| compound | space group | functional | C44 [GPa] | νH | polycrystalline longitudinal sound velocity [km s⁻¹] | aggregate shear-wave velocity VS [km s⁻¹] | Debye temperature (elastic) [K] |
|---|---|---|---|---|---|---|---|
| PtPdCuGa | P4mm | PET-OMAD-S (machine-learned potential) | 78.40 | 0.352 | 4.353 | 2.078 | 290.9 |